Compound & Functional & Remark & log10 per-collision reaction probability (HPL, 100 °C) & log10 per-collision reaction probability (HPL, 200 °C) & log10 per-collision reaction probability (HPL, 300 °C) & log10 per-collision reaction probability (HPL, 400 °C) \\
\hline
the gas-phase protolysis Mo(OH)2F4 + H2O → Mo(OH)3F3 + HF & transition-state theory with Eckart tunneling on ωB97M-V//ωB97X-D3(BJ) & this method missed its lab check on rates & -11.8 & -10.5 & -9.6 & -8.9 \\
protonolysis reaction BBrF2(g) + HF(g) → BF3(g) + HBr(g) & transition-state theory with Eckart tunneling on ωB97M-V//ωB97X-D3(BJ) & this method missed its lab check on rates & -9.2 & -8.1 & -7.4 & -6.9 \\
gas-phase ligand-exchange reaction VCl4 + Al(C2H5)3 → V(C2H5)Cl3 + Al(C2H5)2Cl & transition-state theory with Eckart tunneling on ωB97M-V//ωB97X-D3(BJ) & not checked against measurements; part of the path wasn't followed, so the barrier may be higher; overstated, as the saddle lies below the reactants & -3.3 & -3.8 & -4.2 & -4.4 \\
gas-phase ligand-exchange reaction SiH2I2 + TiCl4 → SiHClI2 + TiHCl3 & transition-state theory with Eckart tunneling on ωB97M-V//ωB97X-D3(BJ) & not checked against measurements; part of the path wasn't followed, so the barrier may be higher & -21.1 & -17.9 & -15.7 & -14.2 \\